First-principles data

[mTASK] Mg2YCu2Ge2 [#166], Ge-site Sn (Sn_Ge), on 1 of 8 sublattice sites: DOS within ~0.4 eV of EF = 0.161 states/eV per atom
[SCAN+rVV10] Mo5RuPtAl [#25], Pt-site Ni (Ni_Pt), on 1 of 4 sublattice sites: DOS within ~0.4 eV of EF = 0.584 states/eV per atom
[HSE06] KCuFCl2 [I4/mcm]: DOS within ~0.4 eV of EF = 0.150 states/eV per atom
[PBEsol] Sb3Te2 [#12]: DOS within ~0.4 eV of EF = 0.469 states/eV per atom
[PBEsol] Sr4MoAlO8 [#65]: DOS within ~0.4 eV of EF = 0.313 states/eV per atom, spin polarisation in the vicinity of the Fermi level = 62.10 %
[r2SCAN] Hf3Zr2C4N [#166], neutral Hf vacancy (V_Hf) (site 1 of 2), 30-atom simulation cell (remark: doubtful: the cell's symmetry or starting geometry may have kept it from a lower structure): DOS within ~0.4 eV of EF = 0.245 states/eV per atom
[r2SCAN] Cu2Al3 [#164]: DOS within ~0.4 eV of EF = 0.229 states/eV per atom
[OFR2] Sr2Sc2Bi2S [#139]: DOS within ~0.4 eV of EF = 0.985 states/eV per atom
[HSE06] PtVMoSe6, sheet: DOS within ~0.4 eV of EF = 0.274 states/eV per atom
[HSE06] TiTaNb3C4 [#8]: DOS within ~0.4 eV of EF = 0.314 states/eV per atom
[PBEsol] Ta5WMo6 [#71], neutral N at an interstitial site (N_i), 24-atom simulation cell: DOS within ~0.4 eV of EF = 0.565 states/eV per atom
[BEEF-vdW] Sc12TiIn3 [P4/mmm], neutral O interstitial, 32-atom cell: DOS within ~0.4 eV of EF = 1.369 states/eV per atom
[TM] Sn5BiSe6 [C2/m], Pb substituting for Sn (site 3 of 3), 1 in 20 (remark: doubtful: the cells may differ in a second way, such as a distortion that only some of them made, so their differences needn't come from the stated change): DOS within ~0.4 eV of EF = 0.322 states/eV per atom
[r2SCAN] rocksalt indium monoarsenide, As-site Ge (Ge_As), on 1 of 16 sublattice sites: DOS within ~0.4 eV of EF = 0.513 states/eV per atom
[r2SCAN+rVV10] Mn3FeCo4 [#123], neutral Mn on the Fe site (Mn_Fe), 32-atom simulation cell: DOS within ~0.4 eV of EF = 0.689 states/eV per atom, spin polarisation in the vicinity of the Fermi level = 57.96 %, total spin magnetic moment of the cell = 67.42 μ_B, largest on-site spin moment = 3.149 μ_B
[PBEsol] Sn3Si7 [#44], neutral Sn vacancy (V_Sn) (site 2 of 3), 30-atom simulation cell: DOS within ~0.4 eV of EF = 0.176 states/eV per atom
[PBEsol] Ba2Au3CuAs4 [C222], Ag substituting for Au (5-fold site), 1 in 9: DOS within ~0.4 eV of EF = 0.357 states/eV per atom
[r2SCAN] YCu4 [#69]: DOS within ~0.4 eV of EF = 0.434 states/eV per atom
[rMS-RPBEl] Sn6Ge9Si [#8]: DOS within ~0.4 eV of EF = 0.114 states/eV per atom
[LDA] Mg7TiH16 [#225], neutral Ti self-interstitial (Ti_i), 24-atom simulation cell: DOS within ~0.4 eV of EF = 0.159 states/eV per atom, total spin magnetic moment of the cell = 0.001 μ_B, largest on-site spin moment = 0.000 μ_B
[mBEEF] NbRhNi4 [F-43m], Cr substituting for Nb, 1 in 4: DOS within ~0.4 eV of EF = 0.931 states/eV per atom, spin polarisation in the vicinity of the Fermi level = -17.78 %, total spin magnetic moment of the cell = 10.86 μ_B, largest on-site spin moment = 3.225 μ_B
[PBEsol] Ni5CuGe2 [#55], Ge-site Bi (Bi_Ge), on 1 of 8 sublattice sites: DOS within ~0.4 eV of EF = 0.549 states/eV per atom
[HSE06] ScHfTi2Sb2 [#107], Ti-site Mo (Mo_Ti), on 1 of 10 sublattice sites: DOS within ~0.4 eV of EF = 0.529 states/eV per atom
[r2SCAN] Cr2Hf2C3 [P-1], Mn substituting for Cr, 1 in 10: DOS within ~0.4 eV of EF = 0.455 states/eV per atom, spin polarisation in the vicinity of the Fermi level = 15.63 %, total spin magnetic moment of the cell = 7.899 μ_B, largest on-site spin moment = 1.896 μ_B